{"formula": "Hg7Se6Te", "sg": "R3m", "xc": "Stillinger-Weber (force field)", "volume [Å³/atom]": 28.9}
{"formula": "LaYGaGe", "sg": "C2, monoclinic", "xc": "r2SCAN+SOC", "volume [Å³/atom]": 25.4}
{"formula": "LaGe5", "sg": "Immm, orthorhombic", "xc": "HSE06", "volume [Å³/atom]": 21.0}
{"formula": "YTi2N3", "sg": "I4/mmm, tetragonal", "case": "under 6 GPa", "xc": "rMS-RPBEl", "volume [Å³/atom]": 11.1}